1. (133) orthorhombic Nb8Ru surface [Fmmm]: r²SCAN+rVV10 workfunction 4.56 eV
2. orthorhombic BaCaTi2O6 [Amm2]: HSE06 frequency of the highest optical mode at Γ calculated with the HSE06 hybrid functional, neglecting LO–TO splitting 773 cm-1, maximum IR mode intensity calculated with HSE06 4734 km/mol per formula unit, total IR intensity per unit volume (HSE06) 137.55 km/mol per Å³, fraction of the total IR intensity in the strongest line (HSE06) 28 %, HSE06 frequency of the most intense IR mode 100 cm-1
3. cubic nickel [Fm-3m]: r2SCAN average interband ε2 from 800 to 2500 nm 28.7, ⟨σ_abs⟩/V over the 700–1350 nm band for a small sphere in H₂O 3.5 μm² per μm³, ⟨σ_abs⟩/V over the 400–700 nm band for a small sphere in H₂O 12.8 μm² per μm³
4. orthorhombic Rb3AgSi4 [Pmmn]: r2SCAN theoretical density 3.07 g/cc, formation energy ΔEcp relative to the most competing phases -19 meV per atom, cohesive energy 3.09 eV atom⁻¹